Calculated properties

PtAl2 in I4/mmm, on the lattice of CoAl2 | DFT-PBEsol | density of states within about 0.2 eV of the Fermi level 0.366 states/eV per atom | mean Fermi velocity 6.131 10⁵ m/s | elastic constant C11 254.8 GPa | elastic constant C12 313.8 GPa | elastic constant C13 345.9 GPa | elastic constant C33 182.7 GPa
Pd6AlBBi in P-6, -3.6% uniaxial strain along [0001] | DFT (LDA) | density of states within about 0.2 eV of the Fermi level 0.325 states/eV per atom